[r²SCAN] tetragonal Sr2ZnBiN (space group P4/mmm, tetragonal): states at the Fermi level per eV per atom of its element (Sr 4d) = 0.11, states at the Fermi level per eV per atom of its element (Zn 3d) = 0.006, states at the Fermi level per eV per atom of its element (Bi 6s) = 0.007, states at the Fermi level per eV per atom of its element (Bi 6p) = 0.31, states at the Fermi level per eV per atom of its element (N 2p) = 0.033
[r2SCAN+rVV10] monoclinic Tl2ErYS4 (space group P2/m, monoclinic): mean electron effective mass = 0.90 electron masses
[r²SCAN] monoclinic Co5Pd (space group C2/m, monoclinic): net magnetic moment = 1.61 μB per atom
[r²SCAN] monoclinic V2Pd8Ag (space group C2/m, monoclinic): field gradient Vzz (V) = 1.00 ×10²¹ V/m², field gradient's asymmetry (V) = 0.85, quadrupole coupling size (V) = 1.26 MHz, highest NQR line (V) = 0.249 MHz, field gradient Vzz (Ag) = -1.91 ×10²¹ V/m², field gradient's asymmetry (Ag) = 0.44
[r²SCAN] tetragonal Li2YNpF8 (space group I-4, tetragonal), neptunium-237 Mössbauer spectra: isomer shift against NpAl2 (Np) = 36 mm/s
[r²SCAN] Mg2Zn5Ga4 (space group Immm): formation energy = 0.00 eV per atom
[r²SCAN] tetragonal Ni2PtSi (space group P4/mmm, tetragonal): volume = 11.8 Å³ per atom
[r²SCAN] ε1-Cu3Ge (space group Pmmn): elastic constant (C44) = 51.7 GPa, elastic constant (C55) = 51.2 GPa, elastic constant (C66) = 58.5 GPa
[r²SCAN] monoclinic NaV2AsO8 (space group C2/m, monoclinic): energy above hull = 15 meV/atom, cohesive energy = 5.12 eV/atom, density = 3.52 g/cm³
[r²SCAN] tetragonal BaPt2InSn (space group P4/nmm, tetragonal): mean Bader basin volume (Ba) = 25.7 Å³, mean Bader basin volume (Pt) = 27.4 Å³, mean Bader basin volume (In) = 19.7 Å³, mean Bader basin volume (Sn) = 21.9 Å³
[r2SCAN+rVV10] KTbS2 (space group R-3m): bulk over shear modulus = 1.54, longitudinal sound speed = 4.68 km/s, transverse sound speed = 2.76 km/s, mean sound speed = 3.06 km/s, Debye temperature = 309 K, minimum lattice thermal conductivity = 0.65 W/(m K)
[r²SCAN] hexagonal Pt2TaGa (space group P63/mmc, hexagonal): colour CIELAB (L*) = 74, colour CIELAB (a*) = -6, colour CIELAB (b*) = -3, colour CIELAB (C*) = 7
[r²SCAN] tetragonal Ta2Pt3Zn (space group P4/mmm, tetragonal): plasma frequency = 5.52 eV, rms Fermi velocity = 6.75 ×10⁵ m/s, resistivity times mean free path = 11.8 ×10⁻¹⁶ Ω m², lowest plasma frequency = 5.28 eV, highest plasma frequency = 5.64 eV, resistivity times mean free path along best axis = 11.2 ×10⁻¹⁶ Ω m²
[r²SCAN] ThSe (space group Pm-3m): electrons per atom (filled shells, Th 6d) = 2.9, band centre from the Fermi level (filled shells, Th 6d) = -2.89 eV, electrons per atom (filled shells, Th 5f) = 0.5, band centre from the Fermi level (filled shells, Th 5f) = -2.56 eV, electrons per atom (filled shells, Se 4p) = 4.3, band centre from the Fermi level (filled shells, Se 4p) = -4.76 eV
[r²SCAN] tetragonal Sr2YPt4Sn3 (space group P-4m2, tetragonal): states at Fermi level with spin-orbit coupling = 0.44 per eV per atom
[r²SCAN] cubic KCaRhH6 (space group F-43m, cubic): electrons per atom (filled shells, K 3p) = 6.0, band centre from the valence band top (filled shells, K 3p) = -11.26 eV, electrons per atom (filled shells, Rh 4d) = 8.4, band centre from the valence band top (filled shells, Rh 4d) = -0.93 eV, electrons per atom (filled shells, H 1s) = 1.3, band centre from the valence band top (filled shells, H 1s) = -1.70 eV
[r²SCAN] InHfNbO6 (space group P-31c): electron mass (in the ab plane) = 0.91 m_e, electron mass (along c) = 1.2 m_e
[r²SCAN] orthorhombic Sr2PtAgSn2 (space group Pmc21, orthorhombic): mean Bader basin volume (Sr) = 19.4 Å³, mean Bader basin volume (Pt) = 30.8 Å³, mean Bader basin volume (Ag) = 27.1 Å³, mean Bader basin volume (Sn) = 28.7 Å³
[r²SCAN] cubic Ra2InSbO6 (space group Fm-3m, cubic): nearest neighbours (Sb–O) = 2.01 Å, nearest neighbours (In–O) = 2.19 Å, nearest neighbours (Ra–O) = 2.97 Å
[r²SCAN] monoclinic Sr2AgIn (space group P21/m, monoclinic): elastic constant (C46) = 2.2 GPa
[r²SCAN] orthorhombic SrMg2Cu (space group Cmcm, orthorhombic): electrons per atom (filled shells, Cu 3d) = 9.9, band centre from the Fermi level (filled shells, Cu 3d) = -2.98 eV
[r2SCAN+rVV10] trigonal BaSrPt (space group P3m1, trigonal): electrons per atom (filled shells, Ba 5p) = 6.0, band centre from the Fermi level (filled shells, Ba 5p) = -14.06 eV, electrons per atom (filled shells, Pt 5d) = 9.6, band centre from the Fermi level (filled shells, Pt 5d) = -2.93 eV
[r2SCAN+rVV10] monoclinic Ni5CoTe12 (space group C2/m, monoclinic): computed band gap with spin-orbit coupling = 0.00 eV
[r²SCAN] ScZr2 (space group Cmcm): mean Bader charge (Sc) = 1.13 e, mean Bader charge (Zr) = -0.57 e
[HSE] trigonal YGaTeO6 (space group P-31c, trigonal): computed band gap = 5.32 eV
[r²SCAN] Hf2ON2 (space group P1): nearest neighbours (Hf–N) = 2.08 Å, nearest neighbours (Hf–O) = 2.10 Å
[r²SCAN] CaLaMg2Sn2 (space group P-3m1): permittivity at 633 nm (ε1) = 5.9, permittivity at 633 nm (ε2) = 19
[r2SCAN + SOC] tetragonal Cs2TlFeO4 (space group I-4, tetragonal): magnetic anisotropy constant = -0.11 MJ/m³, magnetic anisotropy energy = -0.12 meV per magnetic atom
[r2SCAN+rVV10 shifted to the HSE06 gap] rhombohedral Ra2AsCl (space group R-3m, rhombohedral): computed onset above band gap = 0.01 eV, onset of direct absorption at 10 per μm = 2.26 eV, direct absorption at 589 nm = 7.7 per μm, efficiency of an ideal solar cell 0.5 μm thick by direct absorption = 26.6 %
[r²SCAN] Rh6In2C (space group P4/mmm): permittivity at 633 nm (ε1) = -9.9, permittivity at 633 nm (ε2) = 27
[r2SCAN+U+rVV10] monoclinic Mo2OF8 (space group C2/m, monoclinic): other spins edge below the valence band top = 3.06 eV, other spins edge above the conduction band bottom = 0.93 eV
[r2SCAN+rVV10] DyPoBr (space group Pmmn): formation energy = -1.66 eV per atom